First-principles data

transition-state theory on optB88-vdW//r2SCAN+rVV10 predicts that the reaction C3H7ClSi* → C3H7* + ClSi* at a full inhibitor layer of trichloro(propyl)silane (bound by Si(nPr)Cl3 → SiC3H7Cl* + 2 Cl*; 1.3 per nm²) on Ru(0001) (clean surface) (in-plane cell area 1.57 nm²) (remark: r2SCAN+rVV10 missed its lab check on layers' densities and losses; a higher saddle may lie on the way; an unconfirmed saddle; with estimated vibrations) has an Arrhenius activation energy of the forward reaction at 250 °C of 0.77 eV, a log10 of the first-order rate constant of the forward reaction in s⁻¹ at 250 °C of 6.0 and a log10 of the forward rate per site in s⁻¹ at 250 °C, ignoring the reverse reaction of 6.0.

r2SCAN on r2SCAN+rVV10 geometries gives a surface O atom (bonded to Zn and Ga, and to Ga of the adsorbate; 0.6 Å below the adsorbate-free surface's top heavy atom) beside the adsorbed product of the step O-GaEt2* + H2O → O-GaEt(OH)* + C2H6 (earlier: GaEt3 binds at O-H and loses Et as C2H6) on a-InGaZnO₄ (6.9 OH/nm²) (coverage 0.86 × 10¹⁴ cm⁻²) (remark: one small patch, and a learned potential made the glass; the surface is metastable, as it has a lower form; the product may have lower forms) a ground-state QTAIM charge of O of -1.29 e and a Bader charge of O with the core hole (hole charge included) of -0.78 e.

HSE06 ΔSCF on r2SCAN geometries gives a N–Na defect pair (N_O–Naᵢ) in α-quartz silica (charge 0, atom: Na with 5 O at 2.19 to 2.64 Å, 1 N at 2.32 Å and 3 Si at 2.79 to 2.82 Å, part of the defect) (remark: such values missed their lab check, which had only other elements) a Na 1s core-level binding energy shift relative to interstitial Na in charge state +1 of -1.59 eV.

optB88-vdW//r2SCAN+rVV10 gives the reaction [C6H5S]* + Ru(tmm)(CO)3 → [C6H5S]Ru(tmm)(CO)2* + CO (Ru(tmm)(CO)3 = tricarbonyl(trimethylenemethane)ruthenium) at a full inhibitor layer of benzenethiol (bound by PhSH → C6H5S* + ½ H2; 2.8 per nm²), less one molecule per cell, on clean TiN(100) (in-plane cell area 1.78 nm²) (remark: not checked against measurements) a ΔE_rxn (separated reactants → adsorbed products) of 0.04 eV and an E(separated products) − E(separated reactants) of 0.31 eV.

r2SCAN+rVV10 predicts that Sb_6 supported on CH₃-passivated Si(111), every top-layer Si atom capped by a single CH₃ (lowest-energy structure found, unreacted with the surface) (remark: this method missed its lab check) has a −E_form per atom of the adsorbed cluster, relative to isolated adatoms (positive = stable) of 2.17 eV, an E_detach (one atom to an isolated adatom) of 2.68 eV, an Eb = (E_slab + n E_atom − E_cluster/slab)/n of 2.32 eV, a binding energy relative to separate adsorbed clusters of 4 and 2 atoms (positive if bound) of 1.36 eV and a binding energy relative to separate adsorbed clusters of 3 and 3 atoms (positive if bound) of 2.75 eV.

LC-ωPBE-D3(BJ)/SMD//B3LYP-D4 predicts that the aqueous reaction HCl + Si(OH)3(NH2) → NH3 + SiCl(OH)3 (undissociated molecules at 1 mol/L in pure water, no explicit solvent) (remark: checked against only a few measurements) has a G(products) − G(reactants) at 25 °C of -33.1 kJ mol⁻¹.

harmonic transition-state theory on rev-vdW-DF2 gives the dissociation of adsorbed BH₂I into adsorbed BH₂ and I on Mo(111) (remark: this method missed its lab check on barriers; no saddle was found on the path; a reactant or product has no intact minimum) a log10 kb (s⁻¹ per site, unit coverages) at 300 °C of -19.6.

ωB97M-V//ωB97X-D3(BJ) predicts that O⁺ elimination from MoO₂Cl₂⁺ in vacuum to yield MoOCl₂ (remark: not checked against measurements) has a fragmentation energy at 0 K of 7.87 eV.

one-shot HSE06 on r2SCAN+rVV10 orbitals and geometries gives a free-standing (-101) film of 8 cation layers cut from monoclinic (P21/c) ZrO2 (with 1 × (3 O replaced by 2 N) on each face per 35 Å² cell) (remark: not checked against measurements; the k-mesh can miss a band edge) an E_vac − E_CBM(bulk) averaged over both faces of 2.33 eV.

transition-state theory on optB88-vdW//r2SCAN+rVV10 predicts that bis(ethylcyclopentadienyl)ruthenium adsorbed on a full inhibitor layer of butanethiol (bound by BuSH → C4H9* + S* + ½ H2; 2.7 per nm²) on W(110) (clean surface) (in-plane cell area 1.48 nm²) (remark: not checked against measurements; with estimated vibrations) has an Arrhenius parameter Ea of molecular desorption at 250 °C of 1.01 eV, a log10 k_des (k_des in s⁻¹) for desorption of the intact molecule at 150 °C of 6.2, a log10 k_des (k_des in s⁻¹) for desorption of the intact molecule at 250 °C of 8.5 and a log10 k_des (k_des in s⁻¹) for desorption of the intact molecule at 350 °C of 10.1.

HSE06 ΔSCF on r2SCAN geometries gives a B–C defect pair (B_Si–Cᵢ) in 4H-silicon carbide (4H polytype, charge -1, on the Si site with 4 C at 1.88 to 1.89 Å, atom: C with 1 B at 1.57 Å and 3 Si at 1.83 to 1.93 Å, 1.6 Å from the defect) (remark: such values missed their lab check) a C 1s binding energy shift with respect to the corresponding site in the pristine bulk of -0.78 eV and a ΔEB(C 1s) relative to the perfect-crystal C site average of -0.75 eV.

LDA gives layered Al-doped Pca2₁ ZrO₂, Al on 6.25% of cation sites filling adjacent cation planes ⊥ b in turn, with compensating vacancies on 1.56% of O sites (supercell of Zr₃₀Al₂O₆₃, σij = 0 for all components) (remark: not checked against measurements) a BH of 209 GPa and a shear modulus (Voigt–Reuss–Hill average) of 94 GPa.

r2SCAN-D4//ωB97X-D3(BJ) predicts that the formation of MoO(SiH₂Cl)Cl₂ from MoOCl₃ and SiH₂ via gas-phase insertion (remark: the same calculation in ωB97M-V missed its lab check on activation energies) has a transition-state enthalpy at 298 K (relative to the separated reactants, doublet path, step 2 of 2) of -232.1 kJ/mol.

RPBE predicts that the substitutionally Bi-doped Σ5 (210)[001] symmetric tilt GB in fcc Cu (GB coverage: 1 Bi/(0.14 nm²), loading: tension along the GB normal, T: 0 K, lateral lattice: fixed, bicrystal: 30 sites, min. width: 3.6 Å, GB spacing: 12 Å) (remark: not checked against measurements) has a gain in theoretical tensile strength over the clean boundary (negative if weakened) of -42.5 %.

r²SCAN gives S at the Σ9 (114)[1-10] symmetric tilt grain boundary in fcc Ir (substituting for Ir 0.8 Å from the boundary plane, one solute atom per 1.25 nm²) (remark: this method missed its lab check) a segregation energy ΔE_seg from a bulk Ir substitutional site (negative if bound) of -1.45 eV.

r²SCAN predicts that an O atom (bonded to 2 In and 1 Ga; 2.86 Å from the defect) at interstitial H (charge -1; as H on metal; nearest metals Ga at 1.8 Å, In at 1.8 Å, In at 2.9 Å, Ga at 3.0 Å and Ga at 3.3 Å) in amorphous In-Ga mixed oxide with a molar In-to-Ga ratio of 2:1 (remark: not checked against measurements; a learned potential made the glass; usually not the lowest form at this charge; without the cell's charged background, about 0.2 eV higher per unit of positive charge; with the core hole its sign may differ) has an initial-state ΔBE(O 1s) vs. the O mean in the defect-free film of -0.78 eV and an O 1s binding energy shift without final-state effects, relative to the same atom in the absence of the defect of 0.07 eV.